Task: estimate the r2SCAN result for an O atom (bonded to 1 In and 3 Zn; 2.97 Å from the defect) at an O vacancy (charge +2; the missing O was bonded to 1 In, 1 Ga and 1 Zn; nearest metals In at 2.2 Å, Zn at 2.2 Å, Ga at 2.8 Å, Zn at 3.1 Å and In at 3.5 Å) in amorphous InGaZnO4 of low density (5.24 g/cm³) (remark: not checked against measurements; a learned potential made the glass; includes a lasting rearrangement of the glass; without the cell's charged background, about 0.2 eV higher per unit of positive charge; with the core hole its sign may differ).
Answer: O 1s binding energy shift in the initial-state approximation, relative to the O mean in the pristine film 0.65 eV and O 1s binding energy shift in the initial-state approximation, relative to the same atom without the defect 0.39 eV